DFT results

## layered hexagonal (held flat) Ga0.75Sc0.25N with Gd on 4.17% of the cation sites, stress-free, one quasi-random Ga34Sc12Gd2N48 cell
HSE06 on r²SCAN+rVV10 geometries results
remark: this method missed its lab check; 4f levels left out
calculated band gap (counting any defect levels): 2.6 eV

## wurtzite AlN with La on 8.33% of the cation sites, with the dopants filling adjacent basal planes in turn, stress-free, Al44La4N48 cell, uniform polarization reversal through the layered hexagonal structure
HSE06 on r²SCAN+rVV10 geometries results
calculated band gap (at the transition state): 3.2 eV

## wurtzite AlN doped with Zr (18.8% of cation sites), charge-compensated by cation vacancies (6.25% of cation sites), 0 GPa, Al36Zr9N48 quasirandom supercell, single configuration
DFT-HSE06 results
remark: this method missed its lab check
calculated band gap (counting any defect levels): 3.6 eV

## perovskite SrTiO3 with 2 substitutional Y_Sr and 1 V_Sr in 8 formula units, lowest-energy ordering found, stress-free Pmm2 structure
HSE06 on r²SCAN+rVV10 geometries results
remark: not checked against measurements
calculated band gap: 3.5 eV

## perovskite-type SrTiO3 in which niobium replaces 1 of the titanium atoms and nitrogen replaces 1 of the oxygen atoms in 4 formula units, relaxed to zero stress, lowest-energy configuration sampled, SG P4
HSE06 on r²SCAN+rVV10 geometries results
remark: not checked against measurements
calculated band gap: 3.1 eV

## Pca2₁ ZrO2 with 6.25% Y on cation sites, compensated by vacancies on 1.56% of O sites, (111)-oriented film at -2% biaxial strain, single Zr30Y2O63 special quasirandom structure
DFT-r2SCAN results
remark: not checked against measurements
calculated band gap (counting any defect levels): 3.8 eV

## wurtzite GaN with Sc on 25% of the cation sites, stress-free, one quasi-random Ga36Sc12N48 cell
DFT (LDA) results
remark: the same calculation in HSE06 missed its lab check
calculated band gap (counting any defect levels): 2.6 eV

## polar orthorhombic (Pca21) Hf0.5Zr0.5O2 with Ce on 6.25% of the cation sites, (111) film at +1% biaxial strain, one quasi-random Hf15Zr15Ce2O64 cell, uniform polarization reversal with oxygen crossing the cation planes, through Pbcm
HSE06 on r²SCAN+rVV10 geometries results
calculated band gap (at the transition state): 3.9 eV

## tetragonal (P42/nmc) HfO2 with Si on 9.38% of the cation sites, stress-free, one quasi-random Hf29Si3O64 cell
DFT (LDA) results
remark: not checked against measurements; the tetragonal cell is distorted, and is tetragonal only on average
calculated band gap (counting any defect levels): 4.4 eV

## Lu-doped tetragonal (P42/nmc) ZrO2 with Lu on 12.5% of cation sites and compensating vacancies on 3.12% of O sites, 0 GPa, Zr28Lu4O62 quasirandom supercell, single configuration
HSE06 on r²SCAN+rVV10 geometries results
remark: not checked against measurements
calculated band gap (counting any defect levels): 5.5 eV

## Pca2₁ Hf0.5Zr0.5O2 with 3.12% Ba on cation sites, compensated by vacancies on 1.56% of O sites, (111)-oriented film at +2% biaxial strain, single Zr16Hf15BaO63 special quasirandom structure
DFT (LDA) results
remark: not checked against measurements
calculated band gap (counting any defect levels): 3.8 eV

## orthorhombic perovskite ZrCaO3
r²SCAN+rVV10 results
remark: this method missed its lab check
calculated band gap: 4.6 eV

## Pca2₁ ZrO2 with 6.25% Gd on cation sites, compensated by vacancies on 1.56% of O sites, epitaxially strained to the (111) plane of the polar phase at -1% biaxial strain, in its own lowest-energy orientation, single Zr30Gd2O63 SQS
HSE06 on r²SCAN+rVV10 geometries results
remark: not checked against measurements; 4f levels left out
calculated band gap (counting any defect levels): 5.1 eV

## Gd-Ta co-doped m-HfO2 (P21/c), 12.5 cat% Gd and 12.5 cat% Ta, 0 GPa, Hf24Gd4Ta4O64 quasirandom supercell, single configuration
DFT-HSE06 results
remark: not checked against measurements; 4f levels left out
calculated band gap (counting any defect levels): 5.0 eV

## monoclinic (P21/c) ZrO2 with Ca on 3.12% of the cation sites and compensating vacancies on 1.56% of the O sites, clamped to the polar phase's (001) plane at +2% biaxial strain, in its own lowest orientation, one quasi-random Zr31CaO63 cell
HSE06 on r²SCAN+rVV10 geometries results
remark: not checked against measurements
calculated band gap (counting any defect levels): 5.2 eV

## monoclinic (P21/c) ZrO2 with Ti on 9.38% of the cation sites, stress-free, one quasi-random Zr29Ti3O64 cell
r²SCAN+rVV10 results
remark: not checked against measurements
calculated band gap (counting any defect levels): 3.4 eV

## yttrium-substituted tetragonal HfO2 (P42/nmc) with a cation doping level of 6.25%, a compensating vacancy concentration of 1.56% of O sites and sequential dopant filling of adjacent cation layers parallel to (010) of the ferroelectric phase, Hf30Y2O63 periodic cell, no epitaxial constraint, relaxed lattice
DFT-PBEsol results
remark: not checked against measurements; the tetragonal cell is distorted, and is tetragonal only on average
calculated band gap (counting any defect levels): 4.2 eV

## wurtzite GaN co-doped with Ca (8.33% of cation sites) and Hf (8.33% of cation sites), (0001)-oriented film at 0% biaxial strain, single Ga40Ca4Hf4N48 special quasirandom structure
r²SCAN+rVV10 results
remark: the same calculation in HSE06 missed its lab check
calculated band gap (counting any defect levels): 2.1 eV

## zinc blende AlN co-doped with 8.33% Zn and 4.17% V on the cation sites, 0 GPa, Al42Zn4V2N48 quasirandom supercell, single configuration
HSE06 on r²SCAN+rVV10 geometries results
remark: this method missed its lab check
calculated band gap (counting any defect levels): 1.5 eV

## TiO2 with a rutile-type crystal structure, (101) film at 50% of the full misfit strain on RuO2, space group P21/c
r²SCAN+rVV10 results
remark: not checked against measurements
calculated band gap: 2.2 eV

## tetragonal (P42/nmc) HfO2 with Ba on 3.12% of the cation sites and compensating vacancies on 1.56% of the O sites, clamped to the polar phase's (001) plane at +2% biaxial strain, in its own lowest orientation, one quasi-random Hf31BaO63 cell
HSE06 on r²SCAN+rVV10 geometries results
remark: not checked against measurements; the tetragonal cell is distorted, and is tetragonal only on average
calculated band gap (counting any defect levels): 5.7 eV

## Er-doped rocksalt AlN with 25% of the cation sites substituted, 0 GPa, Al36Er12N48 quasirandom supercell, single configuration
HSE06 on r²SCAN+rVV10 geometries results
remark: this method missed its lab check; 4f levels left out
calculated band gap (counting any defect levels): 3.2 eV

## cation-codoped polar orthorhombic Hf0.5Zr0.5O2 containing Sc (3.12% of cation sites) and P (3.12% of cation sites), 0 GPa, Hf15Zr15ScPO64 quasirandom supercell, single configuration
DFT-PBEsol results
remark: not checked against measurements
calculated band gap (counting any defect levels): 3.8 eV

## Lu/Ta-codoped HfO2 in the antipolar Pbca phase, 12.5 cation% Lu and 12.5 cation% Ta, 0 GPa, Hf24Lu4Ta4O64 quasirandom supercell, single configuration
DFT-r2SCAN results
remark: not checked against measurements
calculated band gap (counting any defect levels): 3.9 eV

## (Al,Ga):Hf0.5Zr0.5O2, tetragonal P42/nmc, 3.12% Al plus 3.12% Ga cation-site substitution with compensating vacancies on 1.56% of O sites, 0 GPa, Hf15Zr15AlGaO63 quasirandom supercell, single configuration
DFT-PBEsol results
remark: not checked against measurements; the tetragonal cell has distorted in this method
calculated band gap (counting any defect levels): 4.1 eV

## wurtzite AlN co-doped with Ca (16.7% of cation sites) and Zr (16.7% of cation sites), zero stress, one Al32Ca8Zr8N48 SQS supercell, coherent switching path through the planar layered-hexagonal structure
HSE06 on r²SCAN+rVV10 geometries results
calculated band gap (at the transition state): 1.7 eV

## non-polar orthorhombic (Pbcn) Hf0.5Zr0.5O2 with Ti on 3.12% of the cation sites, stress-free, one quasi-random Zr16Hf15TiO64 cell
DFT-r2SCAN results
remark: not checked against measurements
calculated band gap (counting any defect levels): 4.0 eV

## Bi-doped tetragonal (P42/nmc) HfO2 with Bi on 12.5% of cation sites and compensating vacancies on 3.12% of O sites, 0 GPa, Hf28Bi4O62 quasirandom supercell, single configuration
HSE06 on r²SCAN+rVV10 geometries results
remark: not checked against measurements; the tetragonal cell is distorted, and is tetragonal only on average
calculated band gap (counting any defect levels): 4.5 eV

## tetragonal (P42/nmc) HfO2 with Sm on 18.8% of the cation sites and compensating vacancies on 4.69% of the O sites, stress-free, one quasi-random Hf26Sm6O61 cell
HSE06 on r²SCAN+rVV10 geometries results
remark: not checked against measurements; the tetragonal cell is distorted, and is tetragonal only on average; nearer to cubic than to tetragonal; 4f levels left out
calculated band gap (counting any defect levels): 5.7 eV

## w-ZnS with a 180° domain wall on (21-30), an IDB* broken by a kink at every 2.5 cells, which steps forward by shifting these kinks along, with both directions across the polar axis strained by -4%
r²SCAN+rVV10 results
remark: not checked against measurements; small changes of the gap are unreliable
calculated band gap (of a single domain, on the supercell's k-mesh): 2.7 eV
calculated band gap (with the walls, on the supercell's k-mesh): 2.7 eV
VBM position relative to the single-domain VBM: 0.01 eV
conduction band edge relative to a single domain's: 0.08 eV

## cubic rocksalt (B1) Al0.75Sc0.25N doped with silicon on 6.25% of the cation sites, charge-balanced by vacancies on 2.08% of the cation sites, 0 GPa, Al32Sc12Si3N48 quasirandom supercell, single configuration
DFT-r2SCAN results
remark: the same calculation in HSE06 missed its lab check
calculated band gap (counting any defect levels): 2.1 eV

## polar orthorhombic (Pca21) ZrO2 with Ga on 3.12% of the cation sites and Nb on 3.12% of the cation sites, stress-free, one quasi-random Zr30GaNbO64 cell, uniform polarization reversal with oxygen crossing the cation planes, through Pbcm
HSE06 on r²SCAN+rVV10 geometries results
calculated band gap (at the transition state): 4.8 eV